We ran r2SCAN ΔSCF on r2SCAN+rVV10 geometries on a surface Si atom (bonded to 4 Ni and Si, and to O of the adsorbate; 0.2 Å above the adsorbate-free surface's top heavy atom) beside intact adsorbed OH on bare NiSi(010), in the setting Pnma, whose b is the shortest axis (coverage 0.89 per nm²) (remark: its lab check passed, but had no case like this; the thin slab distorts; the surface is metastable, as it has a lower form) and found that its core-level Si 2p3/2 binding energy (from the Fermi level, calibrated to one measured line) is 99.81 eV, its core-level Si 2p3/2 binding-energy shift (relative to the substrate's own line) is 0.25 eV, its initial-state part of the Si 2p3/2 shift (relative to the substrate's own line) is -0.02 eV and its final-state (screening) part of the Si 2p3/2 shift (relative to the substrate's own line) is 0.27 eV.

When C-covered bcc Mo(100) (8.2 C/nm², random deposition followed by annealing) (mean of 2 samples, 159 Å² surface cell) is calculated with LAK + Boltzmann transport (remark: the same calculation in r2SCAN missed its lab check; the bare face reconstructs in this cell), the diffuseness 1 - p of electron scattering (share of drift momentum lost, 0 if specular) is 0.767 and the added resistivity times thickness per surface of a thick film is 10.31 μΩ cm nm.

When the gas-phase reaction Si(CH2tBu)(NMe2)3 → Si(NMe2)3 + CH2tBu is calculated with a collision-limit estimate on PBE0-D3(BJ) (remark: not checked against measurements), the log10 of an upper bound on the high-pressure rate constant in s⁻¹ (200 °C) is -16.5, the log10 of an upper bound on the high-pressure rate constant in s⁻¹ (300 °C) is -9.8 and the log10 of an upper bound on the high-pressure rate constant in s⁻¹ (400 °C) is -5.1.

We ran r2SCAN on an O vacancy near the interface of SiO2 on relaxed Si0.25Ge0.75(001) (0.1 Å into the Si0.25Ge0.75 from interface 1, total charge 0, reaction: Si-Si + H2O → Si-OH + H-Si) (remark: one path at one site in one model; only H's modes are counted; not checked against measurements) and found that its zero-point correction to the forward barrier (with hydrogen) is -0.163 eV, its zero-point correction to the forward barrier (with deuterium) is -0.115 eV, its zero-point correction to the reverse barrier (with hydrogen) is -0.062 eV, its zero-point correction to the reverse barrier (with deuterium) is -0.044 eV, its zero-point correction to the reaction energy (with hydrogen) is -0.101 eV and its zero-point correction to the reaction energy (with deuterium) is -0.071 eV.

We ran HSE06 on r2SCAN geometries on an O atom (bonded to 3 Zn; to 4 Zn without the defect; 3.32 Å from the defect) at an O vacancy (charge 0; the missing O was bonded to 2 In and 2 Zn; nearest metals In at 1.7 Å, Zn at 2.3 Å, In at 2.5 Å, Zn at 2.6 Å and Zn at 3.1 Å) in a-In-Zn-O (cation ratio In:Zn = 1:3) (remark: such values missed their lab check; a learned potential made the glass; it may ionize in a larger cell; includes a lasting rearrangement of the glass) and found that its quadrupole coupling C_Q of ¹⁷O is 4.47 MHz.

We ran ωB97M-V/SMD//B3LYP-D4 with no outer waters on aqueous-phase [Ti(C6H5O7)(OH)(H2O)2] (distorted octahedral, singlet, ligand bound by 1 alcohol O and 2 carboxyl O, protonated at carboxyl O; ligand, in any protonation state: citrate) and found that its HOMO energy is -10.053 eV, its LUMO energy (may be a diffuse state) is -0.116 eV, its continuum solvation energy is -193.7 kJ/mol and its dipole moment is 15.33 D.

When Be on Si's site in diamond cubic Si (Fd-3m) (charge -2, no free-carrier scattering, 1e20 defects/cm³) is calculated with r2SCAN + T-matrix and Boltzmann transport (remark: this method missed its lab check on dopants that give free carriers), the reduction of the lattice thermal conductivity at 300 K is 19 % and the added thermal resistivity at 300 K is 1.4 m K/kW.

We ran r2SCAN+rVV10 on O-deficient antipolar orthorhombic (Pbca) HfO2 with 1.56% of the O sites vacant, uncompensated (clamped to the polar phase's (111) plane at +2% biaxial strain, in its own lowest orientation, Hf32O63 cell) and found that its volume per cation site is 33.67 Å³ and its mean in-plane stress (positive if tensile) is 8.5 GPa.

We ran transition-state theory on PBE0-D3(BJ) on r2SCAN+rVV10 geometries on one N2 molecule in SiO2 (amorphous, Si:OH = 6:1, model formula Si36O75H6) (remark: not checked against measurements; the glass is a bond-switching model; uncertain by an order of magnitude or more; a real film may be far more permeable; in some cells the top is approximate, as no saddle converged, or the barrier is only a lower bound for its path) and found that its log10 of the permeability in mol/(m s Pa) (dilute gas, 25 °C, median over 5 cells) is -29.8, its log10 of the permeability in mol/(m s Pa) (dilute gas, 200 °C, median over 5 cells) is -24.2 and its log10 of the permeability in mol/(m s Pa) (dilute gas, 400 °C, median over 5 cells) is -21.3.

When MgAl2 (I4_1/amd) is calculated with PBEsol + Boltzmann transport (remark: the same calculation in r2SCAN missed its lab check), the phonon-limited resistivity at 373 K (along a) is 7.08 μΩ cm, the phonon-limited resistivity at 373 K (along c) is 8.12 μΩ cm and the phonon-limited resistivity at 373 K (averaged over directions) is 7.40 μΩ cm.

We ran transition-state theory with Eckart tunneling on ωB97M-V//ωB97X-D3(BJ) on the gas-phase reaction Hf(N(CH3)2)3Cp + Si(NH2)4 → Hf(NHSi(NH2)3)(N(CH3)2)2Cp + HN(CH3)2 (second reactant: a molecular model of an amino group; surface modeled: silicon nitride) (remark: not checked against measurements; another of the model's groups binds in the highest saddle, which may lie too low; overstated, as the saddle lies below the reactants) and found that its log10 of the reaction probability per collision (100 °C, high-pressure limit) is -8.1, its log10 of the reaction probability per collision (200 °C, high-pressure limit) is -8.0, its log10 of the reaction probability per collision (300 °C, high-pressure limit) is -8.0 and its log10 of the reaction probability per collision (400 °C, high-pressure limit) is -7.9.

When the gas-phase dissociative electron attachment e⁻ + BH2(SiMe3) → BH(SiMe3)⁻ + H is calculated with B2GP-PLYP-D3(BJ)//ωB97X-D3(BJ) (remark: not checked against measurements), the thermochemical threshold energy at 0 K is 3.44 eV.

When BH2* on Ni(111) is calculated with rev-vdW-DF2 (remark: this method missed its lab check), the formation energy (against BH3(g) and H2(g)) is -1.81 eV.

We ran r2SCAN on an O atom (bonded to 3 In and 1 Zn; 3.84 Å from the defect) at interstitial H (charge +1; as a hydroxyl; nearest metals Ga at 2.3 Å, Ga at 2.7 Å, In at 2.8 Å, Zn at 2.9 Å and In at 3.0 Å) in a-InGaZnO4 (cooling rate 3 K/ps) (remark: not checked against measurements; a learned potential made the glass; includes a lasting rearrangement of the glass; without the cell's charged background, about 0.2 eV higher per unit of positive charge; with the core hole its sign may differ) and found that its initial-state O 1s binding-energy shift (relative to its element's mean in the defect-free film) is 0.17 eV and its initial-state O 1s binding-energy shift (relative to the same atom without the defect) is 0.33 eV.

When thermal Ru ALD on Ru(0001) using Ru(C6H6)(TMM) followed by HCOOH (doses: 10 Pa for 2 s then 100 Pa for 10 s, with 5 s purges, tmm: trimethylenemethane) is calculated with a mean-field microkinetic model on rev-vdW-DF2 (worse than guessing on published processes) (remark: this model missed its lab check; the model has no sink for the precursor's carbon, so any that stays limits growth; self-limited growth, with solid C favoured), the net Ru growth per cycle (300 °C) is 0.16 atoms/nm².

We ran HSE06 on interstitial Ni in wurtzite GaN (P63mc) (in its lowest form at each charge) (remark: not checked against measurements) and found that its transition level above valence band (+1/0) is 2.38 eV, its pressure coefficient of the transition level's height above the valence band (+1/0) is 11 meV/GPa and its pressure coefficient of the transition level's depth below the conduction band (+1/0) is 27 meV/GPa.

We ran transition-state theory on rev-vdW-DF2//r2SCAN+rVV10 on the reaction [C4H10O3P]H* + MoO2Cl2 → [C4H10O3P]MoO2Cl* + HCl at a full inhibitor layer of butylphosphonic acid (bound by BuPO3H2 + OH* → PC4H10O3* + H2O; 4.5 per nm²) on hydroxylated monoclinic ZrO2(-111) facet bearing 4.5 bridging OH groups per square nanometer (1.33 nm² cell, gas at 10 Pa) (remark: not checked against measurements; a chelated product may be lower; the reference layer relaxed to a lower form; the separated products may be too high; with estimated vibrations) and found that its Arrhenius activation energy of desorption of the gaseous product (400 °C) is 0.42 eV and its log10 of the rate constant of desorption of the gaseous product in s⁻¹ (400 °C) is 11.9.

We ran rev-vdW-DF2 with HSE06 band edges on a molybdenum-for-zirconium substitution in Pb2ZrTiO6 (PZT 50/50) (R3m) (with the pure elements as reservoirs) (remark: not checked against measurements) and found that its formation energy with Fermi level in mid gap is 3.88 eV and its most stable charge with Fermi level in mid gap is 2 e.

When the gas-phase reaction Mo(cyclo[CH2CHCHCHCHCHCH])(CO)2 + SiH3OH → MoH(cyclo[CH2CHCHCHCHCHCH])(OSiH3)(CO)2 (second reactant: a molecular model of a lone silanol, in its smallest model; surface modeled: silica) is calculated with ωB97M-V//ωB97X-D3(BJ) (remark: not checked against measurements), the activation enthalpy at 298 K (from separated reactants, singlet path) is 2.5 kJ/mol.

When the elementary step Nb(CH3)3Cl2* + SiI3* → Nb(CH3)3Cl* + SiClI3* on Si-terminated NbSi2(10-12) is calculated with harmonic transition-state theory on rev-vdW-DF2 (remark: this method missed its lab check on barriers; only an estimate, as no saddle converged), the log10 of the forward rate constant in s⁻¹ (200 °C, per site at unit coverages) is 2.0, the log10 of the forward rate constant in s⁻¹ (300 °C, per site at unit coverages) is 4.4, the log10 of the forward rate constant in s⁻¹ (400 °C, per site at unit coverages) is 6.1 and the log10 of the backward rate constant in s⁻¹ (300 °C, per site at unit coverages) is 10.3.

When O interstitial in an Pt(111)-electroded amorphous SiO2 stack (2.0 Å from the electrode's outer plane at interface 1, 9.9×10¹³ per cm²) is calculated with LAK (remark: one site in one model; run without spin), the number of Bader electrons that the electrode gains from the defect is -0.96 and the Bader charge of the O atom is -1.31 e.

We ran HISS on an interstitial molybdenum atom in monoclinic hafnium oxide (P2_1/c) (net spin 1 μB at charge +3 and 2 μB at charge +2, in a metastable form at charge +2) (remark: a lower electronic state was found; the host also self-traps holes; such values missed their lab check) and found that its emission width at 0 K (hole capture at charge +2) is 0.44 eV.

We ran r2SCAN + harmonic transition-state theory on a regular Hf-O bond near the interface of amorphous HfO2 on amorphous InGaZn4O7 (1.7 Å into the amorphous HfO2 from interface 2, total charge 0, reaction: among the atoms of Hf-O + HF, a step that breaks In-F, Zn-F, Hf-O, Hf-O and O-H and forms Zn-O, O-H, Hf-F and Hf-F) (remark: one path at one site in one model; a more direct path may be much lower; may include a change elsewhere in the stack; only H's modes are counted, with one too many at the saddle; no tunnelling; not checked against measurements) and found that its kinetic isotope effect on the forward rate, hydrogen over deuterium (at 125 °C) is 1.0, its kinetic isotope effect on the forward rate, hydrogen over deuterium (at 400 °C) is 1.0, its kinetic isotope effect on the reverse rate, hydrogen over deuterium (at 125 °C) is 1.2 and its kinetic isotope effect on the reverse rate, hydrogen over deuterium (at 400 °C) is 1.1.

We ran r2SCAN+rVV10 on an N atom (bonded to 2 C and Al, and to Ru of the surface; one of 2 alike) of intact adsorbed Al(NMe2)3 on clean (110) surface of RuAl (coverage 1.00 per nm²) and found that its bond length N-C is 1.47 Å, its bond length N-Al is 1.92 Å, its bond length N-Ru (to the surface) is 2.28 Å and its height above the adsorbate-free surface's top heavy atom is 2.5 Å.

We ran LAK on r2SCAN geometries on an O atom (neighbours Ga at 1.88 Å (which has 4 O), In at 2.08 Å (6 O), In at 2.16 Å (5 O); 3.24 Å from the defect) at an O vacancy holding two H (charge +1; as H2; the missing O was bonded to 1 In, 2 Ga and 1 Zn; nearest metals Ga at 2.1 Å, Ga at 2.3 Å, In at 2.4 Å, Zn at 2.8 Å and Ga at 3.4 Å) in amorphous multicomponent oxide with In, Ga and Zn cations in a mole ratio of 2:3:1 (remark: not checked against measurements; a learned potential made the glass; this form is never the stable one in HSE06) and found that its isotropic ¹⁷O hyperfine coupling is -102 MHz, its principal ¹⁷O hyperfine value (smallest in size) is -94.0 MHz, its principal ¹⁷O hyperfine value (middle in size) is -94.0 MHz and its principal ¹⁷O hyperfine value (largest in size) is -119 MHz.

When an O atom (neighbours Zn at 1.92 Å (which has 4 O), In at 2.04 Å (5 O), In at 2.09 Å (5 O); 3.88 Å from the defect) at an O vacancy holding one H (charge +1; as H on metal; the missing O was bonded to 3 In and 1 Zn; nearest metals Zn at 2.2 Å, In at 2.2 Å, In at 2.3 Å, In at 2.3 Å and Zn at 3.4 Å) in a-In-Zn-O (cation ratio In:Zn = 2:1) is calculated with r2SCAN ΔSCF (remark: not checked against measurements; a learned potential made the glass; without the cell's charged background, about 0.2 eV higher per unit of positive charge), the core-level O 1s binding-energy shift (relative to its element's mean in the defect-free film) is -0.27 eV.

When brittle cleavage parallel to the (001) crystallographic plane of HfSi2 (hafnium disilicide) (Cmcm) (C49 structure, axes c < a < b, cut between atomic planes 1.82 Å apart, with Hf and Si outermost on both sides) is calculated with PBEsol on rescaled r2SCAN geometries (remark: not checked against measurements), the relaxed work of separation (both faces together, in the 1×1 cell) is 3.35 J/m², the rigid work of separation (both faces together, unrelaxed) is 3.66 J/m² and the peak traction (in rigid separation, estimated at r2SCAN's peak opening) is 31.2 GPa.

We ran r2SCAN on r2SCAN+rVV10 geometries on a surface Si atom (bonded to Si and Ti, and to 2 O of the adsorbate; 0.4 Å above the adsorbate-free surface's top heavy atom) beside reacted O2 (split into 2 × O (on Si and Ti)) on bare C54-TiSi2(001) (coverage 0.64 per nm²) (remark: the thin slab distorts; the surface is metastable, as it has a lower form; other products may be lower) and found that its Bader charge of Si (ground state) is 1.28 e and its Bader charge of Si (with the core hole, counting its charge) is 0.96 e.

We ran PBE0-D3(BJ) on gaseous GeCl3(dmae) (dmae: 2-dimethylaminoethoxo) and found that its shortest Ge-Cl distance (centre to ligand) is 2.161 Å, its longest Ge-Cl distance (centre to ligand) is 2.172 Å, its Ge-O distance (centre to ligand) is 1.774 Å, its Ge-N distance (centre to ligand) is 2.324 Å, its intrinsic atomic orbital charge on the central Ge is 1.14 e and its Bader charge on the central Ge is 2.11 e.

When the reactant-side complex (gas-phase insertion, GaF3 + SiCl2 → Ga(SiCl2F)F2) (singlet) is calculated with PW6B95-D3(BJ)//ωB97X-D3(BJ) (remark: not checked against measurements), the enthalpy at 298 K relative to the separated reactants is -134.1 kJ/mol.

We ran r2SCAN on the Σ99 (557)[1-10] symmetric tilt grain boundary in diamond-cubic C (remark: from thin grains and few k-points, so it can be tenths of an eV off; a lower structure may exist; the cell has a built-in field) and found that its computed band gap is 4.41 eV.

We ran r2SCAN + Boltzmann transport with a constant mean free path on La2NiGa10 (I4/mmm) (r2SCAN structure) (remark: not checked against measurements) and found that its transverse orbital magnetoresistance Δρ/ρ (averaged over three axes, with field times mean free path at 100 T nm) is 9.1 %, its transverse orbital magnetoresistance Δρ/ρ (averaged over three axes, with field times mean free path at 1000 T nm) is 200 %, its longitudinal orbital magnetoresistance Δρ/ρ (averaged over three axes, with field times mean free path at 100 T nm) is 4.5 % and its longitudinal orbital magnetoresistance Δρ/ρ (averaged over three axes, with field times mean free path at 1000 T nm) is 38 %.